When wurtzite MgTe(10$\bar{1}$0) (t$_{film}$ = 4.0 Å) is calculated with PBE+D3, the ionization energy is 5.80 eV.
We ran rigid-ion Morse (force field) on orthorhombic SnZr$_{2}$Ba$_{3}$O$_{9}$ [Cmmm] and found that its volume is 14.5 Å³/atom.
In experiments on FeB (Pnma), the work function is 3.6 eV. When the (001) surface of beta-FeB [Pnma] (5.9 Å film) is calculated with DFT (PBEsol), the work function is 4.81 eV.
When a neutral I-on-Br antisite defect in tetragonal Cs$_{2}$IBr [I4/mmm] (-0.8% biaxial (001) strain, 32-atom supercell, elemental reference states) is calculated with DFT (PBEsol), the defect formation energy is 0.35 eV.